First-principles data

DFT-LDA predicts that Cd1 Ge1 O6 Te1 (P312) has an electron effective mass of 0.27 m_e. r2SCAN+D4 predicts that IGZO (InGaZnO4) (R3m) (+3% biaxial strain in the (11-20) plane, other dimensions held) has an electron effective mass of 0.20 m_e. As measured, unstrained InGaZnO4 (amorphous) has an electron mass of 0.34 m_e. r2SCAN meta-GGA gives Ga1 Se2 (P1) (+0.8% uniaxial strain along [100]) an electron effective mass of 0.24 m_e. LMBJ predicts that Hg2 Mg2 S5 Zn1 (R3m) has an electron effective mass of 0.28 m_e. DFT (PBEsol) predicts that Ba1 La1 O6 Sr1 Ta1 (Cm) (+1.5% uniaxial strain along [001]) has an electron effective mass of 0.87 m_e. DFT (PBEsol) predicts that Cd1 Ga1 Ge1 In1 N4 (I-4) (-2% uniaxial strain along [100]) has an electron effective mass of 0.09 m_e. DFT-LDA predicts that F3 Ga2 (C2/m) (at 4 GPa) has an electron effective mass of 0.61 m_e. AM05 gives Br4 Rb2 S1 (I4/mmm) an electron effective mass of 0.77 m_e. TASK predicts that H1 La1 S1 (P-6m2) (at 9 GPa) has an electron effective mass of 0.41 m_e. rVV10 gives p-chloranil (C6Cl4O2) (+1.5% biaxial strain in the (001) plane, other dimensions held) (remark: doubtful) an electron effective mass of 3.81 m_e. r2SCAN+rVV10+SOC predicts that C10H10Cl4N2Pt (C2/m) (at 6 GPa) has an electron effective mass of 1.88 m_e. DFT (PBEsol) gives La4 Ni1 O8 (Cmmm) an electron effective mass of 2.12 m_e. rev-vdW-DF2 predicts that Lu2CCl2 (R-3m) (-2% uniaxial strain along [1-100]) (remark: doubtful) has an electron effective mass of 0.42 m_e. DFT (PBEsol) gives aluminum sulfide (Al2S3) (I4_1md) an electron effective mass of 0.42 m_e. PBEsol+D3(BJ) predicts that C34H20F4O2 (P-1) (at 1.5 GPa) (remark: doubtful) has an electron effective mass of 2.19 m_e. r2SCAN meta-GGA predicts that C5 Os1 Se5 (C2/c) has an electron effective mass of 1.89 m_e.